Calculated properties

We ran transition-state theory with Eckart tunneling on PW6B95-D3(BJ)//ωB97X-D3(BJ) on the gas-phase protolysis MoH2Cp2 + HCOOH → MoH2(HCOO)Cp + CpH (remark: the same calculation in ωB97M-V missed its lab check on rates; needs a change of spin, so may be far slower) and found that its log10 of the rate constant in cm³ molecule⁻¹ s⁻¹ (100 °C, singlet path, high-pressure limit) is -33.9, its log10 of the rate constant in cm³ molecule⁻¹ s⁻¹ (200 °C, singlet path, high-pressure limit) is -29.8, its log10 of the rate constant in cm³ molecule⁻¹ s⁻¹ (300 °C, singlet path, high-pressure limit) is -27.1 and its log10 of the rate constant in cm³ molecule⁻¹ s⁻¹ (400 °C, singlet path, high-pressure limit) is -25.2. When the gas-phase reaction HfCl4 + Si(OCH3)(OSiH3)3 → Hf(OSi(OSiH3)3)Cl3 + CH3Cl (second reactant: a molecular model of a methoxy group; surface modeled: silica) is calculated with transition-state theory with Eckart tunneling on PBE0-D3(BJ)//ωB97X-D3(BJ) (remark: not checked against measurements; another of the model's groups binds in the highest saddle, which may lie too low), the log10 of the rate constant in cm³ molecule⁻¹ s⁻¹ (100 °C, high-pressure limit) is -37.9, the log10 of the rate constant in cm³ molecule⁻¹ s⁻¹ (200 °C, high-pressure limit) is -33.4, the log10 of the rate constant in cm³ molecule⁻¹ s⁻¹ (300 °C, high-pressure limit) is -30.4 and the log10 of the rate constant in cm³ molecule⁻¹ s⁻¹ (400 °C, high-pressure limit) is -28.2. When the gas-phase silylation Pt(CH3)2(cod) + Si2H6 → Pt(SiH3)(CH3)(cod) + SiH3CH3 (cod: 1,5-cyclooctadiene) is calculated with transition-state theory with Eckart tunneling on r2SCAN-D4//ωB97X-D3(BJ) (remark: not checked against measurements), the log10 of the rate constant in cm³ molecule⁻¹ s⁻¹ (100 °C, high-pressure limit) is -26.8, the log10 of the rate constant in cm³ molecule⁻¹ s⁻¹ (200 °C, high-pressure limit) is -24.5, the log10 of the rate constant in cm³ molecule⁻¹ s⁻¹ (300 °C, high-pressure limit) is -22.9 and the log10 of the rate constant in cm³ molecule⁻¹ s⁻¹ (400 °C, high-pressure limit) is -21.8. When the gas-phase abstraction In(CH3)3 + Cl → In(CH2)(CH3)2 + HCl is calculated with transition-state theory with Eckart tunneling on ωB97M-V//ωB97X-D3(BJ) (remark: overstated, as the saddle lies below the reactants; the pair may be trapped as a complex), the log10 of the rate constant in cm³ molecule⁻¹ s⁻¹ (100 °C, high-pressure limit) is -9.4, the log10 of the rate constant in cm³ molecule⁻¹ s⁻¹ (200 °C, high-pressure limit) is -9.6, the log10 of the rate constant in cm³ molecule⁻¹ s⁻¹ (300 °C, high-pressure limit) is -9.8 and the log10 of the rate constant in cm³ molecule⁻¹ s⁻¹ (400 °C, high-pressure limit) is -10.0.